Simulation summary

According to rev-vdW-DF2, subsurface interstitial Si under the Al-terminated θ-CuAl2(001) surface (1.4 Si atoms/nm², most stable site 2.15 to 4.3 Å deep) (remark: a whole plane shifted sideways, so it may depend on the slab's size; metastable, as a structure with a displaced host atom lies lower) has a Δz of Si from the topmost clean-surface atoms (positive outward) of -2.57 Å, a nearest-neighbor Si–Al distance of 2.48 Å, a nearest-neighbor Si–Cu distance of 2.50 Å and a Bader charge of the silicon atom of -1.50 e.
According to rev-vdW-DF2, Si in place of one Cu atom in the top plane of the Cu(100) surface has a Δz of Si from the topmost clean-surface atoms (positive outward) of 0.01 Å, a Si displacement from the ideal lattice site of 0.01 Å, a nearest-neighbor Si–Cu distance of 2.51 Å, a Bader charge of the silicon atom of 0.06 e and a Δr$_{max}$ (host atoms) of 0.08 Å.
At the rev-vdW-DF2 level, the Si_Ir defect 0.3 Å beneath the Al/Ir-terminated (110) surface of IrAl shows a Δz of Si from the topmost clean-surface atoms (positive outward) of -0.17 Å, a Si displacement from the ideal lattice site of 0.09 Å, a nearest-neighbor Si–Ir distance of 2.44 Å, a nearest-neighbor Si–Al distance of 2.69 Å, a Bader charge of the silicon atom of 0.33 e and a Δr$_{max}$ (host atoms) of 0.57 Å.
At the rev-vdW-DF2 level, Si_Co antisite 3.0 Å below the Co/Si-terminated CoSi(100) surface (remark: metastable, as a structure with a displaced host atom lies lower) shows a Δz of Si from the topmost clean-surface atoms (positive outward) of -2.83 Å, a Si displacement from the ideal lattice site of 0.24 Å, a nearest-neighbor Si–Co distance of 2.39 Å, a Si–Si separation to the closest silicon atom of 2.47 Å, a Bader charge of the silicon atom of 0.27 e and a Δr$_{max}$ (host atoms) of 0.41 Å.
At the rev-vdW-DF2 level, Si in place of one Ti atom 1.0 Å below the Si-terminated C49-TiSi2(021) surface (axes a < c < b) (remark: the real surface would probably be partly covered by its own adatoms) shows a Δz of Si from the topmost clean-surface atoms (positive outward) of -0.67 Å, a Si displacement from the ideal lattice site of 0.78 Å, a Si–Si separation to the closest silicon atom of 2.36 Å, a Bader charge of the silicon atom of -0.10 e and a Δr$_{max}$ (host atoms) of 0.53 Å.
According to rev-vdW-DF2, Si-substituted Nb(110) (one host atom replaced in the top layer) has a Δz of Si from the topmost clean-surface atoms (positive outward) of -0.17 Å, a Si displacement from the ideal lattice site of 0.17 Å, a nearest-neighbor Si–Nb distance of 2.70 Å, a Bader charge of the silicon atom of -0.94 e and a Δr$_{max}$ (host atoms) of 0.10 Å.
At the rev-vdW-DF2 level, Si-substituted W(100) (one host atom replaced in the top layer) shows a Δz of Si from the topmost clean-surface atoms (positive outward) of -0.12 Å, a Si displacement from the ideal lattice site of 0.22 Å, a nearest-neighbor Si–W distance of 2.61 Å, a Bader charge of the silicon atom of -0.39 e and a Δr$_{max}$ (host atoms) of 0.28 Å.
At the rev-vdW-DF2 level, Si in place of one Ru atom in the top plane of the Ru(10-11) surface shows a Δz of Si from the topmost clean-surface atoms (positive outward) of -0.04 Å, a Si displacement from the ideal lattice site of 0.06 Å, a nearest-neighbor Si–Ru distance of 2.57 Å, a Bader charge of the silicon atom of 0.23 e and a Δr$_{max}$ (host atoms) of 0.06 Å.